First-principles data

An O atom (neighbours Ga at 1.83 Å (which has 4 O), Ga at 1.87 Å (3 O), Zn at 1.90 Å (4 O); 3.48 Å from the defect) at an O vacancy (charge 0; the missing O was bonded to 3 In and 1 Ga; nearest metals In at 1.5 Å, Ga at 1.8 Å, In at 2.6 Å, In at 2.7 Å and Ga at 3.2 Å) in a-InGaZnO4 at a low density of 5.53 g/cm³ was studied in r2SCAN ΔSCF (remark: not checked against measurements; a learned potential made the glass; includes a lasting rearrangement of the glass), where its O 1s core-level binding energy shift relative to the O average in the defect-free film equals 0.02 eV.